First-principles data

Sr2HfSnO6 (space group Fm-3m), at 4 GPa; DFT-r2SCAN; electron effective mass m*: 0.37 m0
SnTiBa2O6 (space group No. 25), under 6 GPa; revPBE; electron effective mass m*: 0.35 m0
PbGeCl2I2 (space group No. 166); rev-vdW-DF2; electron effective mass m*: 0.60 m0
AlGa3N4 (space group No. 38), +2% strain along [010], no Poisson relaxation; DFT-PBE; electron effective mass m*: 0.20 m0